Simulation summary

rVV10 gives Cu2HfSe3 (No. 11) a K_0 of 34 GPa. r2SCAN+rVV10 gives Sn substituting for C in MnCO3 (P2/c) (1 in 6) (remark: not the ground state) a M_tot per cell of 30 μB and a largest atomic spin magnetic moment of 4.359 μB. DFT-PBEsol predicts that the point defect Cs_Ba in scheelite-type barium tungstate (No. 88) (substitution level 1/4) has a ΔE_sub of 5.7 eV. DFT-r2SCAN gives the point defect Ge_Sb in Au2In2SnSb (No. 115) (substitution level 1/4) a ΔE_sub of 0.2 eV. SOGGA predicts that Cd5ZnSe4Te2 (Cm) has a theoretical widest band gap in the vicinity of the Fermi level of 0.358 eV and a theoretical highest occupied to lowest unoccupied eigenvalue gap of 0.358 eV. DFT (LDA) predicts that Br substituting for N in wurtzite AlN (P63mc) (1 in 36) (remark: doubtful: it includes the strain energy of another functional's geometry) has a ΔE_sub of 9.0 eV. DFT-HSE06 gives the point defect V_Pd^× in PdAg5Sn2 (No. 156) (vs. pure elements, 32 atoms/cell) (remark: doubtful: it includes the strain energy of another functional's geometry) an E_f of 1.2 eV. SevenNet-0 (machine-learned potential) predicts that Co8P8Te5Se3 (No. 1) has a volume of 16 Å³ per atom. DFT-r2SCAN gives Li3Ca2Sc3 (Amm2) a heat of formation of 0.3 eV per atom. DFT-HSE06 predicts that a (001) film of Ca2ScO3 (about 10 Å thick ({110} on the underlying cubic axes), with Mg for the outermost Ca) has a theoretical E_g of 0.0 eV. DFT-r2SCAN gives the (11-20) face of CaZnGe (No. 187) (8.4 Å slab) (remark: doubtful: the gap is so narrow that the bands may be crossed or inverted) a theoretical direct gap E_g,dir of 0.030 eV. DFT-PBEsol predicts that the point defect Cl_S (next to 4 Cd) in ordered Cd0.5Hg0.5S (No. 156) (substitution level 1/16) has a ΔE_sub of 0.2 eV. TM predicts that the point defect Se_Te in Hf6NiTe2 (No. 157) (substitution level 1/6) (remark: doubtful: it includes the strain energy of another functional's geometry) has a ΔE_sub of -0.4 eV. DFT-HSE06 gives the (11-20) face of La2RhSe (No. 166) (6.2 Å slab) a DOS within ~0.2 eV of E_F of 0.444 states/eV per atom. HSEsol predicts that NaLuSeS (No. 10) (remark: doubtful: it includes the strain energy of another functional's geometry) has a mixing energy relative to NaLuSe2 and NaLuS2 in the R-3m structure of 11.12 meV atom⁻¹. DFT-r2SCAN predicts that the point defect V_Si^× in Ni5Si2 (No. 66) (periodic cell with 28 atoms) has a DOS within ~0.4 eV of E_F of 0.718 states/eV per atom.